Simulation summary

With r2SCAN+rVV10 on rev-vdW-DF2 geometries, we obtain for an ordered monolayer of the phosphonic acid C12H24F3O3P (R-PO(OH)2 → RPO3H* + ½ H2, R = 12,12,12-trifluorododecyl) on pristine Ni(111) (packing density 4.81 molecules/nm², 1 per supercell) (remark: not checked against measurements; uncertain by about 0.2 μB) a change in the ferromagnetic slab's spin magnetic moment on monolayer formation of 0.1 μB per molecule.